Calculated properties

Crystal	Space group	Case	Theory	Remark	Result	experiment
ordered GaTe0.25Se0.5S0.25	P2/m, #10	2D slab, 1 layer	PBE+D3(BJ)	doubtful	ionization potential 5.6 eV	-
TaNbCN	P3m1, #156	neutral carbon-on-nitrogen antisite defect (next to 3 Nb and 3 Ta), 32-atom cell, from the pure elements	PET-OMAD-S (machine-learned potential)	-	defect formation energy 1.2 eV	-
1T-HfS2	P-3m1	-	DFT (PBE)	-	theoretical band gap 0.9 eV	band gap 1.96 eV
ZrWTe8	P422	(100) surface, 13.0 Å film	DFT (PBEsol)	-	surface energy 0.2 J/m²	-
ordered Na0.75Li0.25Cl	Pm-3m, #221	-	PET-OMat-S (machine-learned potential)	-	shear modulus (Hill average) 15.07 GPa; Young's modulus (Hill average) 37.16 GPa; Poisson's ratio (Hill average) 0.233; longitudinal speed of sound in a polycrystal 4.574 km/s; transverse speed of sound in a polycrystal 2.698 km/s; elastic Debye temperature 318.5 K	-
Li3Ag	Fm-3m, #225	-	DFT (PBEsol)	-	bulk modulus 28 GPa	-
Si2N2O	-	(110) film, about 14 Å thick	revPBE+D3	-	ionization potential 6.6 eV	-
RuIr	R-3m, #166	(11-20)-oriented surface, 4.0 Å film	DFT (PBEsol)	-	work function 4.8 eV	-